Calculated properties

When BaF12Mn2Sr in R-3m, #166 is calculated with HSE06 (remark: doubtful: it includes the strain energy of another functional's geometry), the excess enthalpy over a mechanical mixture of R-3m SrMnF6 and R-3m BaMnF6 is 0.621 meV atom⁻¹.